Crystal	Space group	Theory	E_form [eV/atom]	experiment
PbPtBa2	No. 63	GGA-PBE	-0.55	-
BiRa2I	No. 141	r2SCAN+rVV10	-1.47	-
HgPdLa	No. 189	r²SCAN	-0.79	-
B2O3	P21/m	r2SCAN+rVV10	-2.53	B2O3 (phase not stated): formation enthalpy = -1273.5 kJ/mol (298.15 K)
UCoNi	Cmcm	r²SCAN	-0.15	-
InPt	No. 198	GGA-PBE	-0.42	-
MnCoLa2O6	No. 14	r2SCAN+U	-2.85	-
FePd	Cmmm	r²SCAN	-0.10	-
Fe2RbF7	No. 127	r2SCAN+U	-2.75	-
AuPdGd2	No. 225	GGA-PBE	-0.82	-
In2La	No. 74	r²SCAN	-0.67	-
LiNa2SiH7	No. 12	r²SCAN	-0.16	-
Ag2Cs2Cl5	No. 123	r2SCAN+rVV10	-1.45	-
Ir2V11Si3	No. 25	r²SCAN	-0.55	-
WZnPb2O6	No. 148	HSE	-1.57	-
chalcopyrite CuGaS2	I-42d	r²SCAN	-0.71	-